Computed values

At the DFT-r2SCAN level, monoclinic InGa5P6 [Cm, No. 8] (remark: doubtful: it includes the strain energy of another functional's geometry) shows a formation energy from the elements of -0.46 eV/atom.
At the DFT-r2SCAN level, PtGe2 [Pnnm] shows a formation energy from the elements of -0.33 eV/atom.
According to LAK, rhombohedral ordered SnGe0.5Si0.5O3 [R3, No. 146] (remark: doubtful: it includes the strain energy of another functional's geometry) has a formation energy from the elements of -2.04 eV/atom.
At the DFT-PBE level, orthorhombic TiWCoAl [Pmmm, No. 47] shows a formation energy from the elements of -0.14 eV/atom.
At the PBE+U level, tetragonal AgFeSbO4 [P4_322, No. 95] shows a formation energy from the elements of -1.40 eV/atom.
According to DFT-PBE, CsAgF3 perovskite [I4/mcm, No. 140] has a formation energy from the elements of -1.89 eV/atom.
According to DFT-PBE, orthorhombic Mn2Co2N [Cmmm, No. 65] has a formation energy from the elements of -0.12 eV/atom.
At the DFT-r2SCAN level, Lu2AlAs3 [P-6m2] (remark: doubtful: it includes the strain energy of another functional's geometry) shows a formation energy from the elements of -1.06 eV/atom.
At the PBE+U level, monoclinic Tl2CuVO4 [P2_1, No. 4] shows a formation energy from the elements of -1.59 eV/atom.
At the DFT-PBEsol level, Li2MgIn [Fm-3m] shows a formation energy from the elements of -0.25 eV/atom.
According to DFT-PBEsol, orthorhombic Ti2VCN2 [Imm2, No. 44] has a formation energy from the elements of -1.42 eV/atom.
According to PET-OMat-S (machine-learned potential), hexagonal Mg10ZnPb [P-62m, No. 189] has a formation energy from the elements of -0.01 eV/atom.
According to DFT-PBE, monoclinic In2Ga2P3Bi [Cm, No. 8] has a formation energy from the elements of -0.17 eV/atom.
At the r2SCAN+rVV10 level, infinite-layer CaCoO2 [P4/mmm, No. 123] (remark: doubtful: it includes the strain energy of another functional's geometry) shows a formation energy from the elements of -2.16 eV/atom.
According to DFT-r2SCAN, trigonal Ta2NbC3 [P-3m1, No. 164] has a formation energy from the elements of -0.73 eV/atom.
According to DFT-PBE, beta-Zr2N2S has a formation energy from the elements of -1.78 eV/atom.
At the DFT-PBE level, tetragonal ordered CsSrCl1.5I1.5 [P-4m2, No. 115] shows a formation energy from the elements of -2.01 eV/atom.
According to DFT-r2SCAN, rhombohedral ordered Ge0.5Si0.5C [R3m, No. 160] (remark: doubtful: it includes the strain energy of another functional's geometry) has a formation energy from the elements of 0.01 eV/atom.
At the rSCAN level, hexagonal GaVC2 [P6_3mc, No. 186] (remark: doubtful: it includes the strain energy of another functional's geometry) shows a formation energy from the elements of 0.28 eV/atom.
At the BLYP level, tetragonal Sc3Y2N5 [I4/mmm, No. 139] (remark: doubtful: it includes the strain energy of another functional's geometry) shows a formation energy from the elements of -2.02 eV/atom.
According to DFT-PBEsol, MnFePt [Fmm2] (remark: doubtful: it includes the strain energy of another functional's geometry) has a formation energy from the elements of -0.07 eV/atom.
According to DFT-PBE, rhombohedral Nb5V2Ni6 [R-3m, No. 166] has a formation energy from the elements of -0.18 eV/atom.
According to DFT-r2SCAN, Nb4As3P [P1] (P1 order with 50% unlike pairs) has a formation energy from the elements of -0.87 eV/atom.
At the DFT-PBEsol level, orthorhombic MoNi3 [Pmmn, No. 59] shows a formation energy from the elements of -0.12 eV/atom.